SrCo2Sn2 (No. 139)
functional: PBEsol
formation energy per atom: -0.2 eV atom⁻¹

BiAuF6 (No. 225)
functional: HSE06
remark: doubtful: a missing or small moment may come from starting with too little spin, or none
formation energy per atom: -1.5 eV atom⁻¹

HfVAl2 (No. 139)
functional: PBEsol
formation energy per atom: -0.3 eV atom⁻¹

KB2BiO6 (No. 148)
functional: LDA
remark: doubtful: it includes the strain energy of another functional's geometry
formation energy per atom: -2.1 eV atom⁻¹

Sn5S2Se3 (No. 139)
functional: LDA
formation energy per atom: -0.5 eV atom⁻¹

TiNbCN (No. 11)
functional: PET-OMat-S (machine-learned potential)
formation energy per atom: -1.1 eV atom⁻¹

SnInAsSe (P3m1)
functional: rev-vdW-DF2
formation energy per atom: -0.3 eV atom⁻¹

Ga4BNP4 (No. 8)
functional: r2SCAN
formation energy per atom: -0.4 eV atom⁻¹

PtGe2 (No. 58)
functional: r2SCAN+rVV10
formation energy per atom: -0.3 eV atom⁻¹

BaAg2Sn3 (No. 191)
functional: MS-PBEl
formation energy per atom: -0.4 eV atom⁻¹

BaNiZnCl6 (No. 149)
functional: r2SCAN
formation energy per atom: -1.7 eV atom⁻¹

Nb2BP (No. 194)
functional: r2SCAN+SOC
formation energy per atom: -0.9 eV atom⁻¹